First-principles data

Formula; Case; Method; Remark; Result
uncharged 180° domain wall in the SnS-prototype SiTe monolayer; wall seeded between two rows, two walls per 6 cells; r2SCAN+rVV10; "not checked against measurements; the gap closes, so it's sensitive to the k-mesh; the wall may be at a saddle, and functionals differ widely"; domain-wall energy per unit length (negative when stripes are favoured) 95.56 meV/Å
uncharged 180° domain wall in an SnS-type monolayer of Ge2STe (Ge and S above, Ge and Te below); wall seeded between two rows, two walls per 6 cells; LDA; "not checked against measurements; the wall may be at a saddle, and functionals differ widely"; "domain-wall energy per unit length (negative when stripes are favoured) 48.75 meV/Å; max. polar off-centering between DWs divided by the monodomain value 0.88"